Computed values

[RPBE ΔSCF on r²SCAN+rVV10 geometries] bare cubic TaN(100), distorted, surface Ta atom (bonded to 5 N, and to Cl of the adsorbate; 0.6 Å below the adsorbate-free surface's top heavy atom; one of 3 alike) beside intact adsorbed SiHCl3, coverage 0.65 per nm² (remark: its lab check passed, but had no case like this; the thin slab distorts; the surface is metastable, as it has a lower form; partly dissociated, with a bond stretched by over 18%; the slab is probably too thin, so it may be 0.4 eV off; at best metastable, as a reacted form is lower): Ta 4f7/2 binding energy shift relative to the substrate peak = -0.06 eV
[r²SCAN ΔSCF on r²SCAN+rVV10 geometries] Si(100)-(2×1) with two F atoms per dimer, one at each end, Ta atom (bonded to 5 Cl, and to F of the surface) of intact adsorbed TaCl5, surface concentration Γ = 0.85 nm⁻² (remark: not checked against measurements; less sure, as electrons probably drifted into a level that the hole pulls down; less sure for a transition metal in a compound): E_B(Ta 4f7/2) − E_B(Ta 4f7/2 of Ta bonded to 5 Cl in gas-phase TaCl₅) = -1.13 eV, final-state contribution to the Ta 4f7/2 core-level shift relative to Ta bonded to 5 Cl in gas-phase TaCl₅ = -1.80 eV
[r²SCAN ΔSCF on r²SCAN+rVV10 geometries] non-crystalline Ta₂O₅ carrying 4.7 OH per nm² of surface, surface Ta atom (bonded to 6 O, and to O of the adsorbate; 3.7 Å below the adsorbate-free surface's top heavy atom) beside the adsorbed product of the step O-Hf(C5H5)(NMe2)2* + H2O → O-Hf(C5H5)(NMe2)(OH)* + HNMe2 (earlier: HfCp(NMe2)3 binds at O-H and loses NMe2 as HNMe2), surface concentration Γ = 0.79 nm⁻² (remark: its lab check passed, but had no case like this; one small patch, and a learned potential made the glass; the surface is metastable, as it has a lower form; the product may have lower forms; less sure for a transition metal in a compound): Ta 4f7/2 binding energy shift relative to the substrate peak = -0.08 eV, Ta 4f7/2 initial-state shift vs. the substrate line = -0.03 eV, Ta 4f7/2 core-level shift from the substrate line (final-state part only) = -0.05 eV
[HSE06 ΔSCF on r²SCAN+rVV10 geometries] (0001)-oriented α-Al₂O₃ with its surface hydroxylated to 15.3 bridging OH per nm², Ta atom (in a molecule with no bond to the surface; bonded to 5 N) of intact adsorbed Ta(NMe2)5, surface concentration Γ = 0.73 nm⁻² (remark: not checked against measurements; less sure for a transition metal in a compound): ΔE_B(Ta 4f7/2) relative to Ta bonded to 5 N in gas-phase PDMAT = -0.66 eV